Computed values

vdW-DF3-opt2 run on Pt2Ta3ZrGe4 [No. 8] (remark: doubtful: the cell and its end members may not have kept one structure) finished: mixing energy relative to Zr2PtGe2 and Ta2PtGe2 in the C2/m structure = 14.79 meV atom⁻¹